Simulation summary

| Formula | Method | Result |
|---|---|---|
| Co(0001) with adsorbed CH$_2$NC(CH$_3$)NC | rev-vdW-DF2 | shortest adsorbate-to-substrate C–Co bond distance 1.87 Å; shortest adsorbate-to-substrate N–Co bond distance 1.97 Å; longest intra-adsorbate C-N bond length 1.42 Å; C–C bond distance in the adsorbate 1.49 Å |
| CH$_3$N(CH)CCH/CoAl(110) with mixed Al/Co termination | rev-vdW-DF2 | shortest adsorbate-to-substrate C–Co bond distance 1.88 Å; shortest adsorbate-to-substrate C–Al bond distance 2.06 Å; C–C bond distance in the adsorbate 1.38 Å; longest intra-adsorbate C-N bond length 1.46 Å |